{"compound": "gas-phase formation of Rh(OH)2Cl and HCl from Rh(OH)Cl2 and H2O by protonolysis", "method": "collision-limit rate theory on PW6B95-D3(BJ)//ωB97X-D3(BJ)", "remark": "the same calculation in ωB97M-V missed its lab check on rates; no saddle was found, and the real rate may be far lower; a ground state's spin is unsure", "log10 rate constant (upper bound, cm3 molecule-1 s-1, 100 °C, high-P limit)": -16.6, "log10 rate constant (upper bound, cm3 molecule-1 s-1, 200 °C, high-P limit)": -15.1, "log10 rate constant (upper bound, cm3 molecule-1 s-1, 300 °C, high-P limit)": -14.1, "log10 rate constant (upper bound, cm3 molecule-1 s-1, 400 °C, high-P limit)": -13.4}
{"compound": "cubic BP", "system": "Ni at the B position, charge state +1, free-carrier scattering neglected, defect concentration 1 × 10²⁰ cm⁻³", "method": "r²SCAN + T-matrix and Boltzmann transport", "remark": "this method missed its lab check on dopants that give free carriers; rough, as its electronic state depends on the k-points", "average inverse relaxation time for phonon-defect scattering at 1.5 THz (mass term only) [ns⁻¹]": 0.089, "average inverse relaxation time for phonon-defect scattering at 2 THz (mass term only) [ns⁻¹]": 0.31, "average inverse relaxation time for phonon-defect scattering at 3 THz (mass term only) [ns⁻¹]": 2.1, "average inverse relaxation time for phonon-defect scattering at 4 THz (mass term only) [ns⁻¹]": 11, "average inverse relaxation time for phonon-defect scattering at 6 THz (mass term only) [ns⁻¹]": 190, "average inverse relaxation time for phonon-defect scattering at 8 THz (mass term only) [ns⁻¹]": 85}